ordered Ca2Zn0.75Cd0.25Si (space group Pm-3m, cubic) / MS-PBEl (remark: doubtful: it includes the strain energy of another functional's geometry) / energy of mixing from Ca2ZnSi and Ca2CdSi in the Fm-3m structure 0.370 meV/atom